Simulation summary

Within PET-OMat-S (machine-learned potential), GaAlMg$_5$Ca (C2/c, monoclinic) (remark: doubtful: the cell and its end members may not have kept one structure) is found to have a ΔE$_{mix}$ vs. Immm CaMg$_5$Ga$_2$ and Immm CaMg$_5$Al$_2$ of 7.511 meV atom⁻¹.